Computed values

* NbSi₂ (P6₂22, no. 180), free-standing (0001) slab, 0.44 nm thick,, 2-layer slab at 300 K, current in the [101̄0] direction: RPBE on rescaled r²SCAN geometries (remark: not checked against measurements) relative conductivity σ/σ_bulk (constant-τ approximation, same τ for both) 2.83
* Al₃Sc (Pm3̄m, no. 221), free-standing (111) slab, 0.47 nm thick,, 2-layer slab at 300 K, current in the [101̄] direction: PBEsol on rescaled r²SCAN geometries (remark: not checked against measurements) relative conductivity σ/σ_bulk (constant-τ approximation, same τ for both) 0.636